DFT results

Formula  Space group  System  Theory  Remark  Result
Ag2MgSnTe4  #121  holes  HSE06 with spin–orbit coupling  -  absolute Seebeck coefficient S(T = 300 K) at doping level N = 1e+18 cm⁻³ 410 uV/K; absolute Seebeck coefficient S(T = 300 K) at doping level N = 1e+19 cm⁻³ 236 uV/K; absolute Seebeck coefficient S(T = 300 K) at doping level N = 1e+20 cm⁻³ 106 uV/K; absolute Seebeck coefficient S(T = 300 K) at doping level N = 1e+21 cm⁻³ 34 uV/K
MgVO3  #63  at 600 K  r2SCAN+U  -  phonon thermal conductivity (κph) 5.6 W/m-K; κ_lat without phonon-isotope scattering 5.6 W/m-K; κ_lat (grain size 100 nm) 4.3 W/m-K; phonon thermal diffusivity 2.1 mm²/s; isochoric heat capacity per unit volume 2.70 MJ/(m³ K); heat-capacity-weighted anharmonic phonon linewidth as a percentage of frequency 4.1
Ca6ZrS8  #225  at 300 K  r2SCAN  -  phonon thermal conductivity (κph) 5.9 W/m-K; κ_lat without phonon-isotope scattering 6.0 W/m-K; κ_lat (grain size 100 nm) 3.9 W/m-K; phonon thermal diffusivity 3.7 mm²/s; isochoric heat capacity per unit volume 1.58 MJ/(m³ K); heat-capacity-weighted anharmonic phonon linewidth as a percentage of frequency 0.99
PrRu2Ge2  I4/mmm  -  r2SCAN  -  electrical resistivity along the a axis at 300 K 24 uOhm cm; resistivity ρc at T = 300 K 10 uOhm cm
ordered In0.875Al0.125Sb  #216  electrons  r2SCAN with spin–orbit coupling  The undoped crystal's own electrons and holes change the coefficient by 10 μV/K or more up to 10¹⁸ per cm³ at 600 K and up to 10¹⁸ at 900 K, and the second set's often at heavier doping and lower temperature too. Those values hang on the gap, and on giving electrons and holes the same relaxation time. r2SCAN usually makes a gap too narrow. HSE06 gives these bands a gap of 0.38 eV  absolute Seebeck coefficient S(T = 600 K) at doping level N = 1e+18 cm⁻³ -119 uV/K; absolute Seebeck coefficient S(T = 600 K) at doping level N = 1e+19 cm⁻³ -86 uV/K
SrPdTeO6  #149  -  r2SCAN  signs depend on the cell's orientation  r22 (electronic contribution) -1.71 pm/V; r41 (electronic contribution) 0.00 pm/V
EuBi2O4Cl  #123  -  r2SCAN  -  vibrational free energy F_vib at T = 50 K 46 meV atom⁻¹; vibrational free energy F_vib at T = 100 K 43 meV atom⁻¹; vibrational free energy F_vib at T = 200 K 28 meV atom⁻¹; vibrational free energy F_vib at T = 298 K 4 meV atom⁻¹; vibrational free energy F_vib at T = 600 K -110 meV atom⁻¹; vibrational free energy F_vib at T = 1000 K -319 meV atom⁻¹
MnNb2O6  #60  at 300 K  r2SCAN+U  -  a-axis lattice thermal conductivity of a single 100 nm grain 3.0 W/m-K; phonon thermal conductivity in the b direction inside one 100 nm grain 3.3 W/m-K; c-axis lattice thermal conductivity of a single 100 nm grain 5.4 W/m-K
pyrochlore Pt2In2O7  -  electrons  r2SCAN with spin–orbit coupling  -  maximum PF/τ at 300 K 19 ×10¹⁰ W/(m K² s); maximum PF/τ at 600 K 26 ×10¹⁰ W/(m K² s); maximum PF/τ at 900 K 27 ×10¹⁰ W/(m K² s)
GaTaO4  #65  -  r2SCAN  -  average ħω_LO 76 meV
MgNiPt2O6  #65  at 600 K  r2SCAN+U  -  median mean free path of heat-carrying phonons 52 nm; median heat-carrier speed 3.4 km/s; median phonon scattering time for heat-carrying modes 14 ps
IrTe6Br3  R-3c  -  r2SCAN and r2SCAN+rVV10  -  high-frequency relative permittivity 9.76; ionic dielectric constant 13.4; index of refraction (n) 3.12; Δn 0.766; sub-gap reflectivity R 0.265; optical polarizability 55.1 Å³ per formula unit